Simulation summary

[SCAN] alpha-magnesium sesquicarbide, (001) slab, film thickness 7.4 Å: ionization potential (IP) = 3.86 eV
[HISS] K2CdO2 (#60), (010) slab, film thickness 9.2 Å: ionization potential (IP) = 4.42 eV
[DFT-HSE06] AgAuAl2O4 (P-6m2), (11-20) surface, 7.2 Å film: ionization potential (IP) = 4.78 eV
[WC] HgZn4SeTe4 (R3m), (11-20) surface, 8.6 Å film: ionization potential (IP) = 5.31 eV
[rev-vdW-DF2] ordered WSe0.5Te1.5 (#11), nanosheet, 2-layer: ionization potential (IP) = 4.71 eV
[DFT-HSE06] MgCdZn2Se4 (#8), (010) slab, film thickness 8.2 Å: ionization potential (IP) = 6.46 eV
[DFT-HSE06] PdTl2Cl6 (Fm-3m), (111) surface, 11.2 Å film: ionization potential (IP) = 7.84 eV
[DFT-PBEsol] Li2PbO3 (C2/c), (010) surface, 9.3 Å film: ionization potential (IP) = 5.43 eV
[MS1] NaAg2TlSe2 (P-3m1), (11-20) surface, 4.5 Å film: ionization potential (IP) = 4.23 eV
[DFT-HSE06] rubidium calcium chloride (#127), (101) slab, film thickness 6.5 Å: ionization potential (IP) = 6.81 eV
[DFT-r2SCAN] ilmenite-type ZnGeO3 (R-3), (10-11) surface, 8.2 Å film: ionization potential (IP) = 7.43 eV
[optPBE-vdW] LaOAt, neutral vacancy on the O sublattice (V_O) in a sheet, 24 atoms/cell: ionization potential (IP) = 3.94 eV
[DFT-HSE06] Cs2AuBr7 (#139), (100) slab, film thickness 11.9 Å: ionization potential (IP) = 6.95 eV
[HISS] LaPtI, Te substituting for I (Te_I) in a sheet, 1-in-8 replacement (remark: doubtful): ionization potential (IP) = 4.88 eV
[DFT-r2SCAN] YLuO3 (R-3), (0001) surface, 14.9 Å film: ionization potential (IP) = 3.43 eV
[DFT-PBEsol] ordered Sn0.5Ge0.5 (#194), (0001) slab, 7.1 Å film with H-terminated surfaces: ionization potential (IP) = 4.57 eV